DFT results

formula & case & theory & remark & result \\
\hline
bare Ir(111) & C atom (in CO; bonded to O, and to 3 Ir of the surface) of the adsorbed product of the step CoCp(CO)2 → Co(C5H5)(CO)* + CO*, coverage 0.98 per nm² & r2SCAN+rVV10 & the product may have lower forms & carbon–oxygen bond length 1.19 angstrom; distance from C to the nearest surface Ir atom 2.09 angstrom; distance from C to the farthest surface Ir atom bonded to it 2.12 angstrom; height relative to the topmost heavy atom of the surface before adsorption 1.5 angstrom \\
amorphous multicomponent oxide with In, Ga and Zn cations in a mole ratio of 5:1:3 & O atom (neighbours Ga at 1.90 Å (which has 5 O), Zn at 2.16 Å (4 O), In at 2.16 Å (5 O), Zn at 2.17 Å (5 O); 2.49 Å from the defect) at an O vacancy (charge +2; the missing O was bonded to 3 In and 1 Ga; nearest metals In at 2.3 Å, In at 2.3 Å, Ga at 2.5 Å, In at 2.6 Å and In at 3.4 Å), broadened by 1 eV, energy scale aligned to the experimental peak of ZnO & LAK with a full core hole on r2SCAN geometries & not checked against measurements; a learned potential made the glass & O K-edge absorption cross section at the 1st of 3 peaks 1.25 Mb; O K-edge absorption cross section at the 2nd of 3 peaks 0.58 Mb; maximum cross-section of the 3rd of 3 peaks in the O K-edge absorption spectrum 0.51 Mb \\
reaction Rh(CH$_2$CCH$_2$)(CO)$_2$* → Rh(CO)$_2$* + CH$_2$CCH$_2$* on Si-terminated MnP-type RhSi(011) (axes b < a < c) & - & rev-vdW-DF2 & this method missed its lab check & transition-state energy relative to the adsorbed reactant 0.98 eV \\
tetragonal polymorph of HfO$_2$ (P42/nmc) with 9.38% of its cation sites taken by La and 9.38% by P & zero stress, one Hf$_{26}$La$_3$P$_3$O$_{64}$ special quasirandom structure (SQS) & r2SCAN+rVV10 & not checked against measurements; the tetragonal cell is distorted, and is tetragonal only on average & K$_{VRH}$ 144 GPa; arithmetic mean of the Voigt and Reuss shear moduli 40 GPa \\